First-principles data

| formula | space group | system | method | net moment [μB/atom] |
|---|---|---|---|---|
| Ba2SbVO6 | Pm, no. 6 | - | LDA+U | 0.1 |
| LiLaVO4 | P4/nmm | (100) surface, 7.6 Å film | GGA-PBE | 0.1 |